Calculated properties

trigonal Ti4Al2CO [P-3m1, no. 164] by phonons alone in r2SCAN, at 300 K => mean free path of electrons at 300 K in r2SCAN, with any correction for spin-orbit coupling 7.9 nm, phonon-limited resistivity at 300 K 37.02 μΩ cm